First-principles data

Au<sub>2</sub>InLu<sub>2</sub> (space group P4/mbm) ((101) single crystal, in-plane transport perpendicular to [010], fully diffuse surface scattering (p = 0)) was studied in RPBE + a Boltzmann size-effect model (remark: not checked against measurements; its bulk resistivity comes from a calculation that missed its lab check; the phonons aren't converged; the lattice has imaginary phonons at 295 K in one or more functionals), where its electrical resistivity as a 5 nm thin film at 295 K equals 76.5 micro-ohm cm, its electrical resistivity as a 10 nm thin film at 295 K equals 62.4 micro-ohm cm and its electrical resistivity as a 20 nm thin film at 295 K equals 55.4 micro-ohm cm.
Nb3B4 (space group Immm) ((010) top surface, current along [100], single crystal with fully diffuse surfaces) was studied in r2SCAN + a Boltzmann size-effect model (remark: not checked against measurements; its bulk resistivity comes from a calculation that missed its lab check), where its electrical resistivity as a 5 nm thin film at 295 K equals 17.9 micro-ohm cm, its electrical resistivity as a 10 nm thin film at 295 K equals 12.9 micro-ohm cm and its electrical resistivity as a 20 nm thin film at 295 K equals 10.3 micro-ohm cm.